DFT results

With r2SCAN+rVV10//rev-vdW-DF2, we obtain for *CH3C(O)O + *O → *CH2C(O)O + *OH on Mo(110) (remark: the same calculation in rev-vdW-DF2 missed its lab check) an activation barrier from reactants adsorbed at infinite separation of 1.40 eV. Calculations on an ordered monolayer of the amine C8H19N (R-NH2 → RNH2*, R = octyl) on clean monoclinic HfO2(001) (3.79 molecules/nm², 1 per cell) with rev-vdW-DF2 (remark: this kind of calculation missed its lab check; such tilts were far too large) yield a chain tilt angle from the surface normal of 50 deg. Calculations on Bi on Al's site in CuAu-ordered GaAlAs2 (P-4m2) (an ordered alloy, with the pure elements as reservoirs) with HSE (remark: not checked against measurements) yield a midgap formation energy of 2.94 eV, a lowest-formation-energy charge state at midgap of 1 e, a formation energy at the VBM for charge state +2 of 1.55 eV, a formation energy at the VBM for charge state +1 of 2.02 eV and a formation energy at the VBM for charge state 0 of 3.00 eV. Calculations on a Si atom (bonded to 3 O at 1.62 to 1.64 Å and 1 Si at 2.36 Å; 0.2 Å into the amorphous SiO2 from the interface) in a stack of SiO2/Si(001) system with nitrogen incorporation with HSE (remark: one small model of the interface) yield a Si IAO charge (ground state) of 1.46 e. With LC-ωPBE-D3(BJ)/SMD//B3LYP-D4 with no outer waters and a literature proton hydration energy, we obtain for the ionization equilibrium H3PO2 ⇌ H⁺ + H2PO2⁻ (aqueous) (ligand, in any protonation state: hypophosphite) (remark: the same calculation in ωB97M-V/SMD missed its lab check; the method's mean absolute error on like measurements is 3.8 log units) an acid ionization constant (pK_a) at 25 °C of 4.2. With HSE06 on r2SCAN+rVV10 geometries, we obtain for a slab model of the orthorhombic Pca21 ZrO2 (111) surface (free-standing, 2 cation layers) (polar c axis, OH⁻ groups added to the positive face and H⁺ ions to the negative face, 1 of each per 46 Å² surface cell) (remark: not checked against measurements) a specific surface energy (mean of both faces, relative to the crystal and free H2O at 0 K) of 0.91 J m-2, an energy with respect to the bulk monoclinic (P21/c) phase and isolated H2O at 0 K of 711.3 meV per cation, a parent-crystal ΔE vs. bulk monoclinic (P21/c) of 62.7 meV per cation and a total-energy change per pair of compensating surface charges, relative to the bare film, with H2O consumed (negative if favored) of -1.270 eV. Calculations on an intermediate of the gas-phase silylation Ir(CH2CHCHCH2)Cp + SiH4 → Ir(CH2CHCHCH2)(SiH3) + CpH (singlet state, reacting bonds present: old Ir–C and new Ir–Si only) with ωB97M-V//ωB97X-D3(BJ) (remark: not checked against measurements) yield an enthalpy relative to the separated reactants at 298 K of -59.1 kJ/mol. Calculations on Zn on Si's site in α-quartz SiO2 (P3221) with DD-RSH-CAM (remark: this charge state isn't settled) yield a nearest-neighbor Zn-O distance (charge state -1) of 1.83 Å, a displacement of Zn from the lattice site in charge state -1 of 0.42 Å, a nearest-neighbor Zn-O distance (charge state -2) of 1.89 Å and a displacement of Zn from the lattice site in charge state -2 of 0.19 Å. With HISS, we obtain for interstitial hydrogen in amorphous indium gallium zinc oxide (In:Ga:Zn = 5:1:3) (sample #1, 168 atoms) (remark: a learned potential made the glass; not checked against measurements) a charge transition level ε(+1/-1) below the CBM using the lowest-energy site of each charge state (-1 state restricted to the hydride) of -0.64 eV and an energy separation EC − ET for the +1/-1 transition between the lowest-energy sites of the two charge states of -0.64 eV. Calculations on Pb on Zn's site in wurtzite ZnO (P63mc) (charge +2, atom: Zn with 4 O at 1.93 to 2.07 Å, 3.3 Å from the defect) with r²SCAN yield a net Bader charge on Zn in the ground state of 1.28 e and a Δq_Bader(Zn) relative to the pristine bulk of 0.01 e. Calculations on the gas-phase dissociative ionization e⁻ + GaMe(SH) → Ga(SH)⁺ + CH3 + 2 e⁻ with r2SCAN-D4//ωB97X-D3(BJ) (remark: not checked against measurements) yield a minimum energy thermochemically required for the reaction at 0 K of 10.01 eV. With r2SCAN+rVV10, we obtain for AlCl3 adsorbate on a clean RuO2(110) substrate (0.85 intact molecules per nm²) (remark: this method missed its lab check; the slab's magnetism is unchecked; the slab's magnetism is probably much exaggerated; counts from the monomer, though the vapour can be largely dimers) an adsorption energy, negative when adsorption is favourable of -3.20 eV. Calculations on gaseous Hf(NCO)2 (name: bis(isocyanato)hafnium) with ωB97M-V//ωB97X-D3(BJ) yield a hafnium 5d content of the orbital containing the added electron in the relaxed negative ion of 94 %, a fraction of the relaxed anion's excess-electron orbital outside the occupied free-atom shells of 6 % and an rms radius of the added electron's orbital at the anion equilibrium geometry of 1.5 Å. With scalar-relativistic r2SCAN, we obtain for an isolated neutral Ag–Sn atom pair (lowest-energy electronic solution found, interaction potential in units of the bare nucleus–nucleus Coulomb energy) (remark: not checked against measurements) a screening function φ(2.4 Å) of -0.000118. Calculations on a nearest-neighbor Mg_Al–H_i pair in sapphire (Al2O3) (charge +2, spin 1, about C1 symmetry, nucleus: O with 3 Al at 1.88 to 2.00 Å, 2.72 Å from the atom with the most spin) with HSE yield an isotropic ¹⁷O HFCC of -26.1 MHz, an anisotropic ¹⁷O hyperfine coupling constant b (A∥ = a + 2b) of -59.9 MHz, a CQ(¹⁷O) of -12.4 MHz, a nuclear quadrupole coupling asymmetry η of 0.19, a net unpaired spin inside the atomic Voronoi polyhedron of 0.771 electrons and a net s-electron spin within the atom's projector augmented-wave sphere of 0.012 electrons. With ωB97M-V//r2SCAN+rVV10, we obtain for CH4 adsorbed on 4H-SiC(0001) with monolayer OH termination of the top Si atoms (1.02 intact molecules per nm²) (remark: not checked against measurements; an idealized termination) an adsorption energy, negative when adsorption is favourable of -0.14 eV.